Within r2SCAN+rVV10, polar o-HfO₂ with 6.25% of the cations replaced by Gd and 1.56% of the O sites left vacant as compensation ((111) film at +2% biaxial strain, one quasi-random Hf30Gd2O63 cell) is found to have a CN_eff(Hf) of 6.6.
non-polar orthorhombic (Pbcn) Hf0.5Zr0.5O2 with Se on 6.25% of the anion sites (stress-free, one quasi-random Hf16Zr16O60Se4 cell) was studied in r2SCAN+rVV10, where its CN_eff(Hf) equals 5.5, its average bond length lav of Hf equals 2.090 Å, its CN_eff(Zr) equals 5.4, its average bond length lav of Zr equals 2.110 Å, its CN_eff(O) equals 2.9 and its average bond length lav of O equals 2.098 Å.
RP-phase Ba₄Hf₃O₁₀ ((001) film at 0% biaxial strain, space group I4/mmm) was studied in r2SCAN+rVV10 (remark: not checked against measurements), where its CN_eff(Hf) equals 6, its maximum displacement d_max of Hf from its ideal site equals 0.03 Å and its maximum displacement d_max of O from its ideal site equals 0.03 Å.
Within r2SCAN+rVV10, Mg/Hf co-doped rocksalt Al₀.₇₅Sc₀.₂₅N with 8.33% Mg and 8.33% Hf on the cation sites (stress-free, one quasi-random Al28Sc12Hf4Mg4N48 cell) is found to have a CN_eff(Hf) of 5.9, an average bond length lav of Hf of 2.154 Å, a CN_eff(N) of 5.8 and an average bond length lav of N of 2.108 Å.
Within r2SCAN+rVV10, Zn/Hf co-doped zinc-blende Al₀.₇₅Sc₀.₂₅N (8.33% Zn and 8.33% Hf, as fractions of cation sites) (stress-free, one quasi-random Al28Sc12Hf4Zn4N48 cell) is found to have a CN_eff(Hf) of 3.9, an average bond length lav of Hf of 2.039 Å, a CN_eff(N) of 3.8 and an average bond length lav of N of 1.958 Å.